Q: What does AM05 give for BaPb2Te3 (P-3m1)?
A: The conduction-band effective mass is 0.18 mₑ.

Q: What does DFT (r2SCAN) give for Ca2Nb2O7 (C2/m) (+1% biaxial strain in the (001) plane) (remark: doubtful)?
A: The conduction-band effective mass is 2.36 mₑ.

Q: What does SCAN give for GaAlBP3 (Cm)?
A: The conduction-band effective mass is 0.36 mₑ.

Q: What does hybrid DFT (HSE06) give for Mg3As2 (C2/m)?
A: The conduction-band effective mass is 0.30 mₑ.